crystal  system  theory  remark  cation effective charge over the full polar displacement [e]
an SnS-type monolayer of Pb2SSe (Pb and S above, Pb and Se below)  relaxed from a polar start  r²SCAN  not checked against measurements  4.3